According to GGA-PBE, the (100) facet of TiIrSi2 in Pmn2_1 (7.9 Å thick) has a surface formation energy of 1.29 J/m2. At the GGA-PBEsol level, the (11-20) facet of WMo2N3 in P-6m2 (5.7 Å thick) shows a work function Φ of 4.46 eV. At the GGA-PBE level, neutral Ru_Ta in TaRu3 in Pm-3m (32-atom simulation cell) shows an average outward relaxation of the first-neighbor shell around the defect of -0.057 Å and a largest host-atom relaxation distance of 0.057 Å. According to AM05, the (11-20) surface of Cd2ZnS2Se in P3m1 (4.1 Å film) has a calculated minimum direct band gap of 2.497 eV. According to WC, the (100) facet of HfNiSi2 in Pmn2_1 (3.8 Å thick) has a work function Φ of 4.27 eV. At the GGA-PBE level, the (11-20) surface of SrCaCu2Sb2 in P-3m1 (6.8 Å film) shows a calculated minimum direct band gap of 0.311 eV. At the SevenNet-0+D3(BJ) (machine-learned potential) level, the (0001) surface of α-Ga2O3 in R-3c (4.5 Å film) shows a surface formation energy of 1.26 J/m2. According to r2SCAN+rVV10, Sb_Sn in TiSnS3Se in P3m1 (site fraction 1/4) (remark: doubtful: it includes the strain energy of another functional's geometry) has a ΔE_sub of 1.21 eV.